HSE run on Ti2Ta2Ru3Cu(11-20) surface [R3m], t_film = 6.6 Å finished: density of states within about 0.2 eV of the Fermi level = 0.616 states/eV per atom
HISS+SOC run on CaPtAl, slab cut parallel to the (100) plane, ~7 Å thick, outermost Al replaced by Ga finished: density of states within about 0.2 eV of the Fermi level = 0.338 states/eV per atom
GGA-PBEsol run on V2Mn3Al(110) surface [P4/mmm], t_film = 8.1 Å (remark: doubtful) finished: density of states within about 0.2 eV of the Fermi level = 0.838 states/eV per atom, spin polarisation near the Fermi level = -31.23 %, largest spin moment on one atom = 1.933 μB
GGA-PBEsol run on ScHf2Zr3N6(010) surface [C2/m], t_film = 14.4 Å finished: density of states within about 0.2 eV of the Fermi level = 0.364 states/eV per atom
DFT-LDA run on Mg4AgGa5(101) surface [P4/mmm], t_film = 11.9 Å finished: density of states within about 0.2 eV of the Fermi level = 0.323 states/eV per atom
r²SCAN run on Zr4GeSi(101) surface [P4/mcc], t_film = 8.3 Å finished: density of states within about 0.2 eV of the Fermi level = 0.751 states/eV per atom
DFT-LDA run on IrRh2Co4(100) surface [C2/m], t_film = 8.5 Å finished: density of states within about 0.2 eV of the Fermi level = 1.574 states/eV per atom, spin polarisation near the Fermi level = -20.96 %, largest spin moment on one atom = 1.797 μB
GGA-PBEsol run on Ti3MoC3(001) surface [Cmcm], t_film = 10.7 Å finished: density of states within about 0.2 eV of the Fermi level = 0.352 states/eV per atom
r²SCAN run on SrNiCu2Ga4(10-10) surface [R-3m], t_film = 3.6 Å finished: density of states within about 0.2 eV of the Fermi level = 0.431 states/eV per atom
HSE run on LaGa6(101) surface [P4/nbm], t_film = 11.8 Å finished: density of states within about 0.2 eV of the Fermi level = 0.230 states/eV per atom
WC run on CaGa2Al2 [P4/nmm], (100) surface, 8.6 Å film finished: density of states within about 0.2 eV of the Fermi level = 0.400 states/eV per atom
r²SCAN run on V4W3Cr(110) surface [P4/mmm], t_film = 8.5 Å finished: density of states within about 0.2 eV of the Fermi level = 0.976 states/eV per atom
r²SCAN run on MnAuCuAl(110) surface [F-43m], t_film = 4.3 Å finished: density of states within about 0.2 eV of the Fermi level = 0.430 states/eV per atom, largest spin moment on one atom = 4.238 μB
BLYP run on Y5AgIn4(110) surface [P4/mmm], t_film = 10.0 Å finished: density of states within about 0.2 eV of the Fermi level = 0.839 states/eV per atom
HSE12s run on LuRhSn(10-10) surface [P-62m], t_film = 19.5 Å finished: density of states within about 0.2 eV of the Fermi level = 0.494 states/eV per atom
r²SCAN run on VCo8(110) surface [I4/mmm], t_film = 20.9 Å (remark: doubtful) finished: density of states within about 0.2 eV of the Fermi level = 0.736 states/eV per atom, spin polarisation near the Fermi level = -54.35 %, largest spin moment on one atom = 1.882 μB
r²SCAN run on FeCo3 [R-3m] finished: density of states within about 0.2 eV of the Fermi level = 0.717 states/eV per atom, mean Fermi velocity = 4.146 10⁵ m/s, spin polarisation near the Fermi level = -64.44 %, largest spin moment on one atom = 2.842 μB
HLE17 run on Y3PSb2 [I4/mmm] finished: density of states within about 0.2 eV of the Fermi level = 0.085 states/eV per atom
GGA-PBEsol run on AgCu5(010) surface [Amm2], t_film = 5.3 Å (remark: doubtful) finished: density of states within about 0.2 eV of the Fermi level = 0.408 states/eV per atom
GGA-PBEsol run on Rh4Zn3Sb(100) surface [I4/mmm], t_film = 4.3 Å finished: density of states within about 0.2 eV of the Fermi level = 0.803 states/eV per atom
r²SCAN run on NiCu4Al2 [R3m], (11-20) surface, 5.3 Å film finished: density of states within about 0.2 eV of the Fermi level = 0.473 states/eV per atom
mBEEF run on CrIr3(111) surface [Pm-3m], t_film = 4.4 Å finished: density of states within about 0.2 eV of the Fermi level = 1.141 states/eV per atom, largest spin moment on one atom = 2.706 μB
HSE run on Pt5PdZn4 [P4/mmm] finished: density of states within about 0.2 eV of the Fermi level = 0.297 states/eV per atom
GGA-PBEsol run on SrMg2Ir2, slab cut parallel to the (100) plane, thickness ≈ 11 Å, indices referred to the ordered cell, Co substituted for the outermost Ir finished: density of states within about 0.2 eV of the Fermi level = 0.851 states/eV per atom, spin polarisation near the Fermi level = -47.42 %, largest spin moment on one atom = 1.477 μB